Calculations on Ga2PtCl8 (space group C2/m, monoclinic) with r2SCAN+rVV10 shifted to the HSE06 gap yield a refractive index at long wavelengths of 1.81, an electronic permittivity of 3.26, a refractive index at 589 nm of 1.84, a birefringence at long wavelengths of 0.154, a birefringence at 589 nm of 0.170 and a Abbe number of 33.
With r2SCAN+rVV10 shifted to the HSE06 gap, we obtain for CuNa2Br4 (space group C2/m, monoclinic) a refractive index at long wavelengths of 1.84, an electronic permittivity of 3.39, a refractive index at 589 nm of 1.96, a birefringence at long wavelengths of 0.206, a birefringence at 589 nm of 0.320 and an onset of direct absorption at 1 per μm of 2.41 eV.
Calculations on Al3Li4Si3O12Cl (space group P-43n, cubic) with r2SCAN shifted to the HSE06 gap yield a refractive index at long wavelengths of 1.53, an electronic permittivity of 2.34, a refractive index at 589 nm of 1.54, a Abbe number of 70, an onset of direct absorption at 1 per μm of 6.98 eV and a computed onset above band gap of 0.04 eV.
Calculations on CdI (space group P-3m1) with r2SCAN+rVV10 shifted to the HSE06 gap yield a refractive index at long wavelengths of 2.35, an electronic permittivity of 5.50, a refractive index at 589 nm of 2.55, a birefringence at long wavelengths of 0.186, a birefringence at 589 nm of 0.317 and an onset of direct absorption at 1 per μm of 2.63 eV.
Calculations on SrCa5Te6 (space group C2/m) with r2SCAN shifted to the HSE06 gap with spin–orbit coupling yield a refractive index at long wavelengths of 2.41, an electronic permittivity of 5.82, a refractive index at 589 nm of 2.60, a birefringence at long wavelengths of 0.000, a birefringence at 589 nm of 0.000 and an onset of direct absorption at 1 per μm of 3.09 eV.
With r2SCAN shifted to the HSE06 gap, we obtain for Ag6Mo10O33 (space group P-1) a refractive index at long wavelengths of 2.30, an electronic permittivity of 5.31, a refractive index at 589 nm of 2.41, a birefringence at long wavelengths of 0.145, a birefringence at 589 nm of 0.168 and a Abbe number of 15.
Calculations on TcHgO4Cl (space group C2/m, monoclinic) with r2SCAN+rVV10 shifted to the HSE06 gap yield a refractive index at long wavelengths of 2.05, an electronic permittivity of 4.21, a refractive index at 589 nm of 2.13, a birefringence at long wavelengths of 0.143, a birefringence at 589 nm of 0.159 and a Abbe number of 18.
With r2SCAN+U shifted to the HSE06 gap, we obtain for UTiF6 (space group Immm) a refractive index at long wavelengths of 1.62, an electronic permittivity of 2.61, a birefringence at long wavelengths of 0.063, a birefringence at 589 nm of 0.876, an onset of direct absorption at 1 per μm of 1.65 eV and a computed onset above band gap of 0.03 eV.